Computed values

Q: What does r²SCAN with HSE06 band edges give for a vanadium-on-bismuth antisite defect in Bi4V2O11 (space group P-1, #2) (site 2i at 0.26 0.09 0.35, in the growth that favours it most) (remark: further charges may be stable)?
A: The formation energy with Fermi level at valence band top (charge +2) is -2.93 eV, the formation energy with Fermi level at valence band top (charge +1) is -0.51 eV and the formation energy with Fermi level at valence band top (charge 0) is 2.32 eV.

Q: What does r²SCAN with HSE06 band edges give for the Ba_{Ca} defect in Ba2CaC6O6N6 (space group R-3, #148) (in equilibrium with the phases into which the crystal would decompose)?
A: The formation energy with Fermi level at valence band top (charge +1) is -0.65 eV and the formation energy with Fermi level at valence band top (charge 0) is 0.29 eV.